Simulation summary

| Formula | Symmetry | Case | Functional | Remark | Result |
|---|---|---|---|---|---|
| wurtzite AlN | - | C<sub>Al</sub>, in the q = +1 charge state | DFT-PBEsol | - | distance from C to N (the nearest N) 1.55 Å; stretching force constant between C and N (the nearest N) 3.5 eV/Å²; distance from C to N (the 2nd to 4th nearest N) 1.58 Å; stretching force constant between C and N (the 2nd to 4th nearest N) 0.7 eV/Å² |
| BN | #216 | C<sub>i</sub>, defect charge +1, spin magnetic moment 1 μ<sub>B</sub> | hybrid DFT (HSE06) | from a small supercell, whose images affect the defect strongly | distance from C to N (the nearest N) 1.22 Å; stretching force constant between C and N (the nearest N) 76.3 eV/Å²; distance from C to B (the 2 nearest B) 1.51 Å; stretching force constant between C and B (the 2 nearest B) 20.7 eV/Å² |